crystal & symmetry & system & method & remark & result \\
\hline
baddeleyite-type hafnium oxide & - & complex of a H interstitial and an O monovacancy, 3-fold Hf-coordinated O site, mean distance 2.08 Å, total magnetic moment 0 μB for q = +3 and 1 μB for q = +2 & HSE & one charge is never the lowest (negative U); the pair isn't bound at some charges; the host also self-traps holes; such barriers missed their lab check, and real ones can be far lower & classical barrier to hole trapping by the defect in charge state +2, from configuration-coordinate curves 1.20 eV; ΔEb for h⁺ capture (Marcus), initial charge state +2 1.02 eV \\
(101) face of α-cristobalite (SiO2) bearing 4.9 single silanols (≡Si–OH) per square nanometre & - & reaction O-Sn(NMe2)3* + H2 → O-SnH(NMe2)2* + HNMe2 (co-reactant's ligand exchange; following O-H* + Sn(NMe2)4 → O-Sn(NMe2)3* + HNMe2; the grafted Sn is bonded to one O of the surface), periodic cell with a 1.63 nm² cross section & r²SCAN+rVV10 & - & highest occupied level of the slab relative to the vacuum level after the reaction and removal of any gaseous product -5.69 eV; post-reaction slab LUMO (vs. vacuum, any volatile product removed) -1.32 eV; outward dipole of the supercell after the reaction and removal of any gaseous by-product, minus that of the pre-reaction surface -0.02 e Å \\
a Ge dangling bond (backed by three Ge) with added F near the interface of nitrided GeO2 on Ge(001) & - & 0.9 Å into the Ge from interface 2 & HSE & one site in one model & net spin polarization N↑ − N↓ in charge state -2 0.00 Bohr magnetons; nearest-neighbor distance of the F atom, to Ge, charge state -2 1.830 Å; IAO charge of the F atom, charge state -2 -0.58 e \\
ceria (CeO2) & No. 225 & complex of an O monovacancy and Sc replacing Ce, charge +1, atom: O with 4 Ce at 2.32 to 2.38 Å, 4.5 Å from the defect & PBEsol ΔSCF on r²SCAN geometries & such values missed their lab check & O 1s core-electron binding energy shift (ΔCEBE) relative to the pristine lattice 0.20 eV \\
InGaZnO4 in non-crystalline form & - & reaction Ga-O + H2O → Ga-OH + H-O of one molecule with one Ga-O bond, at a representative 1.84 Å Ga–O bond, with the attacked Ga coordinated by 4 O, and the leaving O by 2 Ga and 1 Zn at 115° and 122° to that bond & PBE0-D3(BJ) on r²SCAN+rVV10 geometries & the same calculation in r2SCAN+rVV10 missed its lab check on reaction energies; a learned potential made the glass; other bonds change too; the search is unsure in glasses with a metal; the attacked bond doesn't fully break & product-state energy with the free molecule plus empty glass as the zero of energy (negative = more stable) 0.95 eV \\
excess helium atom in a-Ti35Si22N43 & - & in one cell, at the most stable site, with nearby atoms N 2.35, Ti 2.42, N 2.45, N 2.46, Si 2.57, N 2.61, Ti 3.02, Ti 3.07 Å away, without zero-point energy & RPBE on rescaled r²SCAN geometries & not checked against measurements; the glass itself settled at a site, which makes this unsure; a most stable site has a host atom moved to another place, and a lower one may have been missed; a learned potential made the glass & incorporation energy at the most stable site per atom, relative to He gas 0.71 eV \\
pristine Ir(111) & - & ordered monolayer of the carboxylic acid C12H24O2 (R-COOH → RCOO* + ½ H2, R = undecyl) & BEEF-vdW on rev-vdW-DF2 geometries & this kind of calculation missed its lab check & molecular areal density of lowest energy per molecule (candidates 3.93, 4.49 and 5.24) 5.24 molecules/nm² \\
rutile GeO2 & P42/mnm & N on O's site next to N on O's site, charge -1, spin 1/2, about C1 symmetry, nucleus: N with 3 Ge at 1.82 to 1.83 Å, part of the defect, 2.7 Å from the atom with the most spin & DD-PBE0 on HSE06 geometries & - & ¹⁴N Fermi contact hyperfine constant 8.76 MHz; dipolar hyperfine coupling T of ¹⁴N (A∥ = A_iso + 2T) 4.70 MHz; ¹⁴N nuclear quadrupole coupling constant -3.84 MHz; site spin magnetisation (Voronoi-cell integration) 0.083 electrons \\
amorphous In-Zn oxide (In:Zn = 2:1) & - & Zn atom (bonded to 4 O; 3.78 Å from the defect) at an O vacancy holding one H (charge +1; as H on metal; the missing O was bonded to 3 In; nearest metals In at 1.7 Å, In at 2.0 Å, In at 3.3 Å, Zn at 3.5 Å and In at 3.6 Å) & r²SCAN & such values missed their lab check; a learned potential made the glass; includes a lasting rearrangement of the glass & nuclear quadrupole coupling constant C_Q of ⁶⁷Zn 16.9 MHz; EFG asymmetry parameter η 0.63 \\
SiH2(NHtBu)2 adsorbed on bare Pt(111) & - & 0.60 intact molecules per nm² & r²SCAN+rVV10 & at best metastable, as a reacted form is lower in r2SCAN+rVV10 & slab deformation energy 0.01 eV; molecular deformation energy on adsorption 0.10 eV; interaction energy of the strained adsorbate and surface in the distortion/interaction analysis -1.17 eV; nonlocal correlation contribution to the adsorption energy (dispersion) -0.76 eV \\
bulk SnF4 & I4/mmm & etch reaction SnF4(s) + H2O(g) → SnF3(OH)(g) + HF(g) & r²SCAN+rVV10 & - & overall reaction energy per atom removed 2.35 eV \\
bilayer of WSiGeN4 (N-Ge-N-W-N-Si-N from the bottom) on WSi2N4 sliding from AbBcBbA BaAcAaB to AbBcBbA CbBaBbC stacking & - & anion positions in capital letters, lowest plane first, strained to remove the lattice mismatch & LDA & not checked against measurements & peak interlayer shear stress (out of AbBcBbA BaAcAaB stacking) 1148 MPa \\
isolated Cs atom on defective free-standing ML 1T-ZrS2 (one V_S, upper S sublayer) & - & adsorption geometry, approach from the underside & r²SCAN+rVV10 & this method missed its lab check & height relative to the layer mid-plane (negative below) -4.04 Å \\
otherwise clean GaAs(110) under +3.0% in-plane strain & - & reaction CH3* + H* → CH4(g) (recombinative desorption) at two bonded surface atoms (Ga-CH3 and As-H), 1.44 nm² slab cell & rev-vdW-DF2//r²SCAN+rVV10 & r2SCAN+rVV10 missed its lab check on barriers; a higher saddle may lie on the way & energy barrier 1.50 eV; activation energy of the reverse reaction starting from the adsorbed products 1.87 eV \\
Mo(CO)6 + bare wurtzite ZnO(10-10) system & - & 0.75 intact molecules per nm² & r²SCAN+rVV10 & - & total Bader charge summed over the adsorbate atoms, net of nuclear charge -0.03 e; vacuum energy level shift on adsorption -0.16 eV \\
amorphous In-Ga-Zn-O (In:Ga:Zn = 2:1:3) & - & O atom (bonded to 1 In and 3 Zn; 3.44 Å from the defect) at an O vacancy (charge +2; the missing O was bonded to 2 Ga and 2 Zn; nearest metals Ga at 2.1 Å, Zn at 2.2 Å, Zn at 2.4 Å, Ga at 2.4 Å and Zn at 3.2 Å) & r²SCAN & not checked against measurements; a learned potential made the glass; without the cell's charged background, about 0.2 eV higher per unit of positive charge; with the core hole its sign may differ & initial-state O 1s core-level shift (CLS) from the mean O binding energy in the defect-free film 0.39 eV; initial-state chemical shift of the O 1s XPS binding energy from the same atom's defect-free value 0.22 eV \\
amorphous In-Ga-O with In:Ga = 1:1 & - & O atom (bonded to 1 In and 3 Ga at 1.88 to 2.25 Å), defect-free quenched configuration #6 & r²SCAN with semicore states & such values missed their lab check; a learned potential made the glass & ¹⁷O quadrupolar coupling constant C_Q 2.82 MHz \\
pristine Ni(111) & - & ordered monolayer of the carboxylic acid C7HF5O2 (R-COOH → RCOO* + ½ H2, R = pentafluorophenyl), surface density 3.21 molecules per nm², 2 in each cell & r²SCAN+rVV10 on rev-vdW-DF2 geometries & not checked against measurements; uncertain by about 0.2 μB & spin moment change Δms of the FM slab on coating 0.0 μB per molecule \\
P diffusion along the Cu(111)/N-terminated TiN(111) coincidence interface & - & near-coincidence 4:3 cell, rotated through 30°, TiN layer under -2.4% and -2.4% in-plane strain & GGA-PBEsol & the same calculation in r2SCAN missed its lab check; an idealized interface & Em(P_Cu–V_Cu) along [-101] 1.79 eV; Em(P_Cu–V_Cu) along [1-21] 1.79 eV; P interstitial(cy) migration barrier along [-101] 0.72 eV; P interstitial(cy) migration barrier along [1-21] 0.72 eV \\
AuAl2 (purple plague) & No. 225 & neutral Al monovacancy & r²SCAN & not checked against measurements & E_form vs. elemental bulk Al 1.90 eV \\
elementary step SiH2I2(ads) → SiH2I(ads) + I(ads) on CH2CHCH2-precovered (2.9 nm⁻²) δ-Ni2Si(100) with Ni termination, indexed in the b < a < c setting & - & simulation cell of 1.05 nm² in the surface plane & rev-vdW-DF2 & the barrier may be too high, as the path starts above the reactants' lowest state; the saddle has no imaginary mode on a rigid slab; the layer rearranges into a higher form than its reference, and a lower one may exist; the barrier may be too low, as DFT didn't follow the whole path & dTS(I-Si), breaking bond 3.87 Å; net charge on the adsorbate at the saddle point (Bader partitioning) -0.36 e; change in forward activation energy on including zero-point energy 0.03 eV \\
one H sitting in an O vacancy of amorphous Sn-Zn oxide having Sn:Zn = 2:1 & - & - & HISS & a learned potential made the glass; not checked against measurements; some of its traps are shallow in r2SCAN, and may ionise in a larger cell; at some sites another trap is over 1 eV lower & site-to-site variation (standard deviation) of the +1/-1 defect level 0.35 eV; site-to-site variation (standard deviation) of the +1/-1 level, after any energetically favorable hop at each charge 0.32 eV \\
(Ca, Hf) co-doped layered hexagonal AlN with 8.33% Ca and 8.33% Hf on the cation sites, layers held flat & - & wz (0001) in-plane lattice, ε∥ = -2%, 1 SQS, Al40Ca4Hf4N48 & LDA & not checked against measurements & lattice constant a 3.122 Å; unit-cell dimension along the c axis 4.599 Å \\
isolated N atom on the clean (101) surface of anatase-phase TiO2 & - & - & r²SCAN+rVV10 & not checked against measurements & energy of adsorption from the free atom (negative for stable adsorption) -2.062 eV \\
[WOF3(OH)(H2O)]/[WOF3(OH)(H2O)]⁻ couple in aqueous solution & - & - & PBE0-D3(BJ)/SMD//B3LYP-D4 with no outer waters and a literature proton hydration energy & the same calculation in ωB97M-V/SMD missed its lab check; the method's mean absolute error on like measurements is 0.38 V & standard redox potential (vs. SHE) -0.37 V \\
surface reaction Ru(acac)2(CO)2* -> Ru(acac)(CO)2* + acac* on the (0001) surface of Ru precovered with 4.4 C2H5 per nm² & - & 1.59 nm² cell, acac: acetylacetonate & RPBE//rev-vdW-DF2 & the layer rearranges into a higher form than its reference, and a lower one may exist; the search may have missed a lower arrangement of the layer; a lower path may have been missed; any barrier to entering the layer is left out & transition-state energy relative to the gas-phase reactant 4.72 eV \\
Zn at the coincidence boundary between W (001) and TiN (001) & - & area per solute 0.80 nm², supercell with 8:9 surface cells, rotation angle 45°, in-plane strains in TiN of -0.2% and -0.2% & RPBE & not checked against measurements; an idealized interface, with no sites tried inside the TiN & energy change on moving the solute from a substitutional site in bulk W to the most stable segregation site -1.60 eV \\
W (tungsten) & No. 223 & dissolved Zr & RPBE on r²SCAN geometries & the same calculation in r2SCAN missed its lab check on differences between solutes & activation energy for vacancy-mediated diffusion at equilibrium, referenced to the most stable site 6.39 eV \\
silicon (100) surface in the 2×1 reconstruction with one iodine atom at each end of every dimer & - & etch step (*Si)2(*SiI)SiI + H2O(g) + H2O(g) → (*Si)2(*SiI)Si(OH) + HI(g) + H2O(g) (H2O replacing I, with a second H2O as the proton's relay), periodic slab with a lateral area of 1.18 nm² & HSE06-D3(BJ)//r²SCAN+rVV10 & includes the strain of a crowded layer; its k-points omit Γ, so the gap may be too wide & calculated thin-slab bandgap (before the etch step, surface states included) 1.85 eV; highest occupied level of the slab relative to the vacuum level before reaction -5.86 eV; lowest unoccupied level of the slab relative to the vacuum level before reaction -4.02 eV; calculated thin-slab band gap including surface states at the transition state 1.76 eV; calculated Eg (thin slab with surface states, after the step, any gaseous product desorbed) 1.81 eV; highest occupied energy level of the slab relative to vacuum after the reaction step and removal of any gaseous product -5.80 eV \\
gaseous Co(CO)2(NO)(NMe3)⁺ & - & doublet, cation of: dicarbonyl(nitrosyl)(trimethylamine)cobalt & ωB97X-D3(BJ) & - & spin population of each coordinated CO from Hirshfeld analysis 0.01; Hirshfeld-partitioned spin population on the NO group -0.82; trimethylamine-ligand Hirshfeld spin population 0.06 \\
amorphous In-Ga-O with In:Ga = 3:1 & - & In atom (bonded to 5 O; to 6 O without the defect; 2.57 Å from the defect) at an O vacancy (charge 0; the missing O was bonded to 3 In; nearest metals In at 1.6 Å, In at 2.2 Å, In at 2.6 Å, In at 2.8 Å and Ga at 3.0 Å) & LAK on r²SCAN geometries & such values missed their lab check, which had only other elements; a learned potential made the glass & C_Q (e²qQ/h) of ¹¹⁵In 238 MHz \\
interstitial H in amorphous In-Sn-Zn oxide (In:Sn:Zn = 4:1:1) & - & mean over samples & DD-PBE0 + transition-state theory with r²SCAN prefactors & a learned potential made the glass; the activation energy is too high, to judge by measurements on In-Ga-Zn oxides & Ea from an Arrhenius fit of the defect diffusivity over 100–400 °C, charge state +1 1.21 eV \\